Simulation summary

An O atom (bonded to 1 In, 1 Ga and 1 Zn; 3.80 Å from the defect) at an O vacancy holding one H (charge +1; as H on metal; the missing O was bonded to 2 In and 2 Zn; nearest metals Zn at 1.9 Å, In at 2.0 Å, In at 2.4 Å, Zn at 2.5 Å and Zn at 3.8 Å) in amorphous-phase InGaZnO₄ was studied in LAK on r2SCAN geometries (remark: such values missed their lab check; a learned potential made the glass), where its quadrupole coupling C_Q of ¹⁷O equals 4.53 MHz.